Relaxed structures from a DFT study of interstitial Ge at the 30° Shockley partial in Si (Fd-3m)

They can include metastable forms and reference structures, such as a clean host or a free molecule. Learned potentials proposed many of the starting structures, and made any amorphous part.

The defect in the dipole's cell (GeSi576, charge +2, net moment 0.6 μB), relaxed in r2SCAN:
577
Lattice="20.5541 -18.8822 0.9265 19.5229 18.8822 -0.7957 0 0 15.3992" pbc="T T T"
Si 11.991 9.028 -0.318
Si 27.564 9.826 -0.27
Si 16.497 5.888 -0.153
Si 25.377 6.673 -0.181
Si 25.359 9.022 -0.189
Si 14.231 9.805 -0.203
Si 14.259 12.172 -0.179
Si 16.547 3.531 -0.087
Si 23.221 3.531 -0.075
Si 23.168 5.884 -0.129
Si 18.722 6.666 -0.126
Si 18.705 9.023 -0.141
Si 20.928 9.805 -0.138
Si 20.938 12.163 -0.108
Si 16.501 12.946 -0.116
Si 23.157 12.95 -0.137
Si 23.194 15.307 -0.067
Si 21.013 2.741 -0.049
Si 16.564 15.306 -0.037
Si 18.803 16.104 -0.018
Si 12.376 -0.409 0.139
Si 18.911 -0.397 0.08
Si 14.548 0.39 0.067
Si 21.116 0.387 0.06
Si 12.42 -2.776 0.264
Si 25.757 -2.744 0.254
Si 28.088 -6.658 0.403
Si 10.287 -6.033 0.432
Si 10.281 -3.724 0.433
Si 30.325 -3.447 0.447
Si 30.325 -5.84 0.506
Si 8.046 -6.724 0.551
Si 5.876 -2.77 0.666
Si 32.604 -2.757 0.837
Si 5.952 -0.39 0.844
Si 3.787 0.412 0.939
Si 39.55 -0.41 1.067
Si 37.357 0.401 1.123
Si 4.066 2.766 1.163
Si 6.333 3.532 1.242
Si 6.377 5.897 1.319
Si 32.859 -0.443 1.359
Si 33.137 3.614 1.425
Si 33.137 5.954 1.477
Si 8.626 6.649 1.518
Si 30.934 2.854 1.612
Si 28.692 6.724 1.607
Si 28.686 9.062 1.628
Si 10.875 9.838 1.58
Si 9.184 -0.622 1.713
Si 10.947 2.696 1.679
Si 13.133 5.88 1.68
Si 26.499 5.898 1.733
Si 15.355 9.028 1.736
Si 24.25 9.801 1.745
Si 13.171 3.517 1.761
Si 26.535 3.544 1.788
Si 19.838 5.881 1.808
Si 15.365 6.666 1.757
Si 22.055 6.664 1.797
Si 22.035 9.018 1.784
Si 17.587 9.806 1.781
Si 17.607 12.166 1.812
Si 24.252 12.15 1.771
Si 19.836 12.951 1.826
Si 28.828 -0.392 1.948
Si 24.471 0.392 1.943
Si 17.675 2.744 1.861
Si 24.338 2.745 1.852
Si 19.893 3.526 1.866
Si 19.889 15.309 1.902
Si 22.113 16.108 1.88
Si 15.592 -0.399 2.04
Si 22.266 -0.401 1.978
Si 11.243 0.37 2.036
Si 17.798 0.391 2.002
Si 17.972 -16.112 2.097
Si 20.196 -15.318 2.08
Si 20.176 -3.534 2.112
Si 15.723 -2.753 2.127
Si 22.394 -2.753 2.118
Si 20.244 -12.959 2.153
Si 15.828 -12.154 2.203
Si 22.473 -12.177 2.169
Si 15.823 -9.804 2.229
Si 22.488 -9.816 2.198
Si 18.04 -9.024 2.193
Si 24.721 -9.039 2.245
Si 18.015 -6.67 2.179
Si 24.708 -6.677 2.223
Si 13.569 -5.904 2.241
Si 20.233 -5.889 2.17
Si 13.524 -3.55 2.191
Si 26.9 -3.528 2.219
Si 11.387 -9.063 2.345
Si 26.94 -5.892 2.302
Si 9.168 -2.881 2.325
Si 29.128 -2.715 2.308
Si 29.2 -9.851 2.402
Si 11.374 -6.724 2.368
Si 30.895 0.576 2.361
Si 31.45 -6.662 2.466
Si 6.94 -5.954 2.494
Si 6.959 -3.615 2.542
Si 33.702 -5.919 2.666
Si 7.255 0.369 2.694
Si 33.755 -3.556 2.752
Si 36.018 -2.78 2.821
Si 2.717 -0.406 2.856
Si 0.526 0.401 2.911
Si 36.297 -0.426 3.044
Si 34.145 0.406 3.187
Si 7.477 2.708 3.15
Si 34.205 2.783 3.315
Si 32.029 6.714 3.422
Si 9.747 3.435 3.536
Si 29.779 3.685 3.533
Si 9.751 5.826 3.477
Si 29.793 6.004 3.524
Si 11.991 9.029 3.533
Si 11.986 6.648 3.578
Si 27.578 9.815 3.579
Si 14.314 2.737 3.727
Si 27.638 2.759 3.711
Si 16.491 5.884 3.699
Si 23.177 5.884 3.719
Si 18.717 6.664 3.725
Si 25.387 6.676 3.666
Si 18.704 9.022 3.709
Si 25.365 9.027 3.659
Si 14.23 9.808 3.651
Si 20.927 9.807 3.711
Si 14.255 12.176 3.679
Si 20.944 12.165 3.74
Si 16.496 12.95 3.74
Si 23.165 12.952 3.711
Si 27.693 0.395 3.845
Si 21.019 2.742 3.8
Si 16.54 3.526 3.766
Si 23.226 3.529 3.775
Si 16.554 15.309 3.823
Si 23.215 15.31 3.778
Si 18.791 16.105 3.839
Si 18.949 -0.396 3.918
Si 25.519 -0.404 3.913
Si 14.435 0.387 3.948
Si 21.153 0.389 3.898
Si 21.28 -16.114 3.999
Si 16.892 -15.308 4.045
Si 23.521 -15.32 4.022
Si 19.054 -2.75 4.027
Si 12.223 -0.427 4.045
Si 16.921 -12.951 4.112
Si 23.578 -12.96 4.097
Si 19.141 -12.169 4.086
Si 19.147 -9.812 4.115
Si 21.371 -9.032 4.119
Si 21.35 -6.675 4.104
Si 16.902 -5.892 4.105
Si 23.576 -5.899 4.132
Si 16.845 -3.539 4.052
Si 23.522 -3.542 4.065
Si 12.413 -2.772 4.121
Si 25.743 -2.75 4.107
Si 25.82 -12.186 4.162
Si 12.507 -9.835 4.241
Si 25.844 -9.818 4.184
Si 14.713 -9.029 4.163
Si 14.691 -6.679 4.154
Si 28.084 -9.04 4.3
Si 28.091 -6.66 4.253
Si 10.243 -5.912 4.289
Si 10.223 -3.552 4.297
Si 30.345 -3.457 4.295
Si 8.043 -6.721 4.403
Si 30.331 -5.845 4.353
Si 5.917 -2.79 4.509
Si 6.131 -0.428 4.632
Si 32.63 -2.743 4.666
Si 3.922 0.394 4.743
Si 30.936 0.612 4.815
Si 39.499 -0.409 4.957
Si 37.307 0.399 5.026
Si 4.085 2.757 5.004
Si 32.991 -0.416 5.059
Si 6.347 3.522 5.075
Si 6.386 5.89 5.16
Si 33.136 3.622 5.259
Si 33.142 5.958 5.326
Si 30.935 2.878 5.378
Si 8.631 6.647 5.364
Si 10.874 9.84 5.431
Si 10.92 2.682 5.544
Si 13.124 5.87 5.533
Si 28.696 6.714 5.489
Si 28.688 9.054 5.492
Si 13.156 3.502 5.615
Si 26.534 3.548 5.637
Si 26.496 5.9 5.587
Si 15.358 6.659 5.608
Si 22.057 6.664 5.643
Si 15.354 9.022 5.585
Si 22.034 9.017 5.632
Si 17.587 9.802 5.631
Si 24.249 9.799 5.594
Si 24.248 12.148 5.625
Si 28.969 -0.368 5.71
Si 17.679 2.745 5.707
Si 24.337 2.745 5.707
Si 19.895 3.527 5.713
Si 19.841 5.882 5.655
Si 17.611 12.162 5.659
Si 19.839 12.95 5.673
Si 19.897 15.309 5.745
Si 22.123 16.109 5.721
Si 15.627 -0.4 5.845
Si 17.823 0.392 5.824
Si 24.435 0.391 5.831
Si 20.186 -15.316 5.936
Si 22.24 -0.403 5.853
Si 17.959 -16.114 5.958
Si 20.239 -12.958 6.006
Si 22.468 -12.172 6.022
Si 22.488 -9.812 6.049
Si 18.04 -9.023 6.045
Si 18.013 -6.67 6.033
Si 20.23 -5.891 6.023
Si 13.531 -3.555 6.039
Si 20.172 -3.536 5.965
Si 15.728 -2.754 5.969
Si 22.389 -2.755 5.971
Si 11.087 0.351 5.985
Si 15.83 -12.15 6.051
Si 15.824 -9.802 6.08
Si 24.722 -9.034 6.096
Si 24.714 -6.67 6.072
Si 13.574 -5.907 6.083
Si 26.948 -5.881 6.149
Si 26.913 -3.514 6.066
Si 29.151 -2.698 6.141
Si 11.387 -9.067 6.169
Si 11.377 -6.73 6.168
Si 29.201 -9.852 6.251
Si 31.445 -6.66 6.32
Si 6.934 -5.957 6.349
Si 9.142 -2.871 6.302
Si 6.942 -3.619 6.422
Si 33.692 -5.905 6.522
Si 33.736 -3.537 6.608
Si 7.089 0.398 6.647
Si 35.997 -2.77 6.679
Si 2.779 -0.404 6.655
Si 0.585 0.4 6.724
Si 36.169 -0.407 6.936
Si 9.139 -0.619 6.957
Si 7.449 2.726 7.02
Si 33.969 0.42 7.057
Si 34.165 2.783 7.167
Si 9.744 5.832 7.331
Si 32.029 6.723 7.271
Si 9.732 3.444 7.392
Si 29.837 3.568 7.37
Si 29.826 5.923 7.379
Si 11.982 6.649 7.429
Si 11.991 9.029 7.382
Si 27.567 9.82 7.425
Si 16.496 5.887 7.547
Si 25.379 6.673 7.517
Si 25.36 9.022 7.509
Si 14.231 9.807 7.498
Si 14.258 12.175 7.521
Si 27.825 0.421 7.636
Si 14.327 2.737 7.573
Si 27.654 2.768 7.553
Si 16.547 3.531 7.614
Si 23.221 3.531 7.624
Si 23.169 5.884 7.57
Si 18.722 6.666 7.574
Si 18.705 9.023 7.559
Si 20.928 9.806 7.562
Si 20.939 12.163 7.592
Si 16.5 12.949 7.584
Si 23.157 12.95 7.563
Si 23.194 15.307 7.632
Si 25.618 -0.397 7.732
Si 21.013 2.741 7.65
Si 16.561 15.309 7.661
Si 18.802 16.106 7.682
Si 21.292 -16.114 7.841
Si 12.375 -0.41 7.838
Si 18.909 -0.397 7.78
Si 14.547 0.39 7.766
Si 21.114 0.387 7.759
Si 16.866 -15.314 7.899
Si 23.531 -15.322 7.861
Si 23.583 -12.962 7.941
Si 19.134 -12.172 7.938
Si 16.838 -3.535 7.904
Si 23.528 -3.536 7.913
Si 19.047 -2.751 7.878
Si 16.912 -12.956 7.964
Si 25.825 -12.192 8.006
Si 19.147 -9.813 7.966
Si 25.845 -9.822 8.031
Si 14.708 -9.03 8.014
Si 21.371 -9.032 7.97
Si 14.681 -6.68 8.007
Si 21.354 -6.673 7.953
Si 16.893 -5.89 7.957
Si 23.581 -5.894 7.981
Si 12.42 -2.777 7.963
Si 25.754 -2.747 7.953
Si 12.493 -9.813 8.092
Si 28.084 -9.041 8.149
Si 28.087 -6.66 8.104
Si 10.287 -6.034 8.131
Si 10.281 -3.725 8.132
Si 30.327 -3.448 8.148
Si 8.048 -6.728 8.248
Si 30.323 -5.839 8.205
Si 5.877 -2.77 8.366
Si 32.599 -2.726 8.53
Si 5.952 -0.39 8.545
Si 3.786 0.412 8.64
Si 39.554 -0.409 8.77
Si 37.363 0.399 8.824
Si 4.067 2.766 8.863
Si 6.333 3.532 8.941
Si 32.833 -0.388 8.98
Si 6.377 5.897 9.019
Si 33.119 3.615 9.127
Si 33.136 5.954 9.176
Si 8.626 6.649 9.218
Si 30.908 2.892 9.328
Si 28.696 6.723 9.304
Si 28.687 9.061 9.327
Si 10.874 9.84 9.279
Si 9.184 -0.622 9.412
Si 10.948 2.696 9.379
Si 13.133 5.88 9.379
Si 26.5 5.902 9.431
Si 15.355 9.028 9.435
Si 24.251 9.8 9.444
Si 24.343 2.747 9.549
Si 13.171 3.517 9.461
Si 26.54 3.55 9.481
Si 19.839 5.881 9.507
Si 15.364 6.666 9.457
Si 22.056 6.664 9.496
Si 22.036 9.018 9.483
Si 17.587 9.806 9.481
Si 24.253 12.15 9.47
Si 17.607 12.166 9.51
Si 19.835 12.952 9.525
Si 28.817 -0.382 9.634
Si 24.469 0.392 9.639
Si 17.675 2.744 9.561
Si 19.893 3.526 9.565
Si 19.889 15.309 9.6
Si 22.113 16.108 9.58
Si 15.592 -0.399 9.74
Si 22.265 -0.4 9.676
Si 11.243 0.37 9.736
Si 17.798 0.391 9.702
Si 17.968 -16.114 9.796
Si 20.193 -15.317 9.778
Si 20.176 -3.534 9.812
Si 15.723 -2.753 9.827
Si 22.393 -2.753 9.817
Si 20.243 -12.959 9.852
Si 15.825 -12.153 9.903
Si 22.472 -12.177 9.868
Si 15.823 -9.804 9.929
Si 22.488 -9.816 9.898
Si 18.039 -9.024 9.893
Si 24.72 -9.039 9.944
Si 18.015 -6.67 9.879
Si 24.708 -6.676 9.922
Si 13.569 -5.903 9.941
Si 20.233 -5.889 9.87
Si 13.524 -3.55 9.89
Si 26.898 -3.526 9.919
Si 30.885 0.622 9.865
Si 11.387 -9.062 10.045
Si 26.939 -5.89 10.001
Si 9.168 -2.882 10.024
Si 29.123 -2.706 10.001
Si 29.2 -9.85 10.102
Si 11.374 -6.724 10.068
Si 31.449 -6.66 10.164
Si 6.941 -5.956 10.191
Si 6.96 -3.617 10.241
Si 33.698 -5.909 10.364
Si 33.745 -3.543 10.441
Si 7.255 0.369 10.394
Si 36.012 -2.776 10.517
Si 2.718 -0.406 10.558
Si 0.527 0.401 10.613
Si 36.285 -0.422 10.739
Si 34.124 0.397 10.836
Si 7.477 2.708 10.85
Si 34.202 2.773 11.004
Si 32.03 6.719 11.121
Si 9.747 3.435 11.235
Si 29.779 3.716 11.22
Si 9.751 5.826 11.177
Si 29.79 6.027 11.238
Si 11.991 9.03 11.232
Si 11.986 6.649 11.277
Si 14.229 9.81 11.349
Si 27.577 9.817 11.277
Si 14.314 2.737 11.426
Si 27.641 2.774 11.406
Si 16.491 5.884 11.398
Si 23.177 5.884 11.418
Si 18.718 6.664 11.424
Si 25.388 6.677 11.365
Si 18.704 9.022 11.408
Si 25.365 9.028 11.359
Si 20.928 9.806 11.411
Si 14.253 12.178 11.374
Si 20.945 12.165 11.439
Si 16.495 12.949 11.438
Si 23.166 12.951 11.411
Si 27.686 0.411 11.528
Si 21.021 2.742 11.498
Si 16.54 3.526 11.465
Si 23.229 3.53 11.472
Si 16.552 15.308 11.514
Si 23.216 15.31 11.477
Si 18.789 16.105 11.537
Si 18.951 -0.395 11.618
Si 25.517 -0.399 11.61
Si 14.436 0.387 11.647
Si 21.155 0.389 11.598
Si 21.281 -16.114 11.696
Si 16.888 -15.31 11.742
Si 23.521 -15.32 11.72
Si 19.055 -2.749 11.726
Si 12.223 -0.426 11.745
Si 16.92 -12.953 11.811
Si 23.578 -12.96 11.797
Si 19.14 -12.169 11.785
Si 19.147 -9.812 11.815
Si 21.371 -9.032 11.819
Si 21.351 -6.674 11.804
Si 16.902 -5.891 11.805
Si 23.577 -5.897 11.832
Si 16.846 -3.538 11.751
Si 23.522 -3.54 11.765
Si 12.413 -2.772 11.821
Si 25.743 -2.745 11.806
Si 25.819 -12.185 11.861
Si 12.508 -9.831 11.942
Si 25.844 -9.818 11.883
Si 14.714 -9.027 11.863
Si 14.692 -6.677 11.854
Si 28.083 -9.039 12
Si 28.09 -6.659 11.952
Si 10.243 -5.912 11.988
Si 10.223 -3.551 11.996
Si 30.336 -3.455 11.99
Si 8.043 -6.72 12.101
Si 30.328 -5.844 12.051
Si 5.918 -2.791 12.207
Si 6.132 -0.428 12.332
Si 30.908 0.603 12.305
Si 32.618 -2.745 12.363
Si 3.924 0.394 12.443
Si 32.964 -0.412 12.728
Si 39.494 -0.41 12.658
Si 37.3 0.401 12.717
Si 4.085 2.757 12.703
Si 6.347 3.522 12.775
Si 6.386 5.89 12.86
Si 33.143 3.612 12.954
Si 33.142 5.952 13.023
Si 30.938 2.867 13.062
Si 8.631 6.647 13.063
Si 10.874 9.84 13.13
Si 10.92 2.682 13.244
Si 13.124 5.87 13.232
Si 28.688 6.732 13.191
Si 28.685 9.068 13.196
Si 13.156 3.502 13.315
Si 26.534 3.551 13.333
Si 26.494 5.903 13.289
Si 15.358 6.659 13.307
Si 22.058 6.664 13.342
Si 15.354 9.022 13.283
Si 22.035 9.017 13.331
Si 17.587 9.802 13.33
Si 24.25 9.798 13.294
Si 24.248 12.147 13.325
Si 28.99 -0.352 13.387
Si 17.68 2.746 13.407
Si 24.338 2.747 13.407
Si 19.896 3.527 13.412
Si 19.841 5.882 13.355
Si 17.611 12.162 13.357
Si 19.84 12.95 13.372
Si 19.896 15.308 13.443
Si 22.122 16.108 13.419
Si 15.628 -0.399 13.545
Si 17.825 0.393 13.523
Si 24.439 0.393 13.532
Si 20.19 -15.316 13.632
Si 22.243 -0.401 13.554
Si 17.964 -16.112 13.651
Si 20.24 -12.957 13.704
Si 15.829 -12.152 13.749
Si 22.469 -12.171 13.721
Si 22.49 -9.81 13.748
Si 18.04 -9.024 13.744
Si 18.013 -6.67 13.733
Si 20.231 -5.89 13.722
Si 13.531 -3.554 13.739
Si 20.173 -3.535 13.665
Si 15.729 -2.753 13.668
Si 22.39 -2.754 13.671
Si 11.087 0.351 13.685
Si 15.824 -9.803 13.779
Si 24.723 -9.03 13.796
Si 24.717 -6.666 13.771
Si 13.575 -5.906 13.783
Si 26.952 -5.873 13.848
Si 26.918 -3.503 13.764
Si 29.157 -2.685 13.84
Si 11.387 -9.064 13.87
Si 11.377 -6.727 13.868
Si 29.2 -9.852 13.951
Si 31.444 -6.659 14.017
Si 6.934 -5.957 14.049
Si 9.142 -2.871 14.002
Si 6.942 -3.619 14.121
Si 33.691 -5.909 14.22
Si 33.735 -3.541 14.301
Si 7.089 0.397 14.346
Si 35.998 -2.782 14.376
Si 2.778 -0.405 14.355
Si 0.583 0.4 14.423
Si 36.175 -0.424 14.629
Si 9.14 -0.619 14.657
Si 7.448 2.726 14.72
Si 33.959 0.438 14.766
Si 34.186 2.797 14.868
Ge 31.27 0.854 15.046
Si 9.744 5.832 15.03
Si 32.035 6.723 14.968
Si 9.731 3.444 15.092
Si 29.816 3.587 15.063
Si 29.825 5.945 15.077
Si 11.982 6.649 15.128
Si 27.837 0.419 15.335
Si 14.327 2.737 15.272
Si 27.642 2.767 15.257
Si 25.621 -0.395 15.435
Si 21.292 -16.114 15.54
Si 16.887 -15.305 15.595
Si 23.531 -15.322 15.56
Si 23.584 -12.961 15.64
Si 19.139 -12.168 15.637
Si 16.838 -3.535 15.603
Si 23.53 -3.534 15.613
Si 19.047 -2.75 15.578
Si 16.918 -12.948 15.662
Si 25.825 -12.191 15.705
Si 19.149 -9.81 15.665
Si 25.846 -9.821 15.73
Si 14.709 -9.029 15.713
Si 21.373 -9.029 15.67
Si 14.682 -6.679 15.707
Si 21.356 -6.671 15.653
Si 16.893 -5.889 15.656
Si 23.583 -5.892 15.681
Si 12.495 -9.813 15.791
Si 28.084 -9.04 15.848
